DFT results

K3TaCl2F6 in P-3m1 by r2SCAN => volume 20.1 Å³ per atom
Ba5In2Sb6 in Pbam by r2SCAN+rVV10 => field gradient Vzz (In) 9.58 ×10²¹ V/m², field gradient's asymmetry (In) 0.09, quadrupole coupling size (In) 179 MHz, highest NQR line (In) 29.8 MHz